crystal, space group, system, method, result
KCsAsH, P3m1, at the lattice parameters of CsKPH, PBEsol+SOC, calculated minimum direct band gap 0.892 eV
RuDyAsO, P4/nmm, -, PBEsol+DMFT, largest persistent d-electron local moment in the paramagnet 0.086 Bohr magnetons; largest instantaneous d-shell magnetic moment 1.476 Bohr magnetons; quasiparticle mass enhancement 1.162
BaPtBiO6, P312, -0.5% uniaxial strain along [11-20], PBEsol, lowest optical phonon frequency at Γ (imaginary shown as negative) 89.19 cm⁻¹
BaMgHg2Al2, P-3m1, on the lattice of BaMgAu2Al2, HSE06, electronic density of states near the Fermi level (within about 0.2 eV) 0.358 states/eV per atom
Ag2GaAlO4, I-4, -, PBEsol+U, cell volume per atom 12.9 Å³/atom
Tl2PbICl3, Cm, -, HSE06, calculated bandgap energy 3.55 eV
Ga2Ir2Sc, I4/mmm, -, MACE-MPA-0 (machine-learned potential), K_0 141 GPa
Be3Cd2S3Se2, Imm2, -, HSE06, CBM effective mass 0.23 m0
HfCu2BaS4, I222, -2.4% uniaxial strain parallel to [100], GW (G0W0 from r2SCAN), calculated bandgap energy 2.15 eV
Ni2La2SiP, P-6m2, -, HISS, electronic density of states near the Fermi level (within about 0.2 eV) 0.304 states/eV per atom
AlInN2, P-4m2, -, PBEsol, lowest optical phonon frequency at Γ (imaginary shown as negative) 201.7 cm⁻¹
AgCuZnSiSe4, I-4, -, r2SCAN, calculated minimum direct band gap 1.117 eV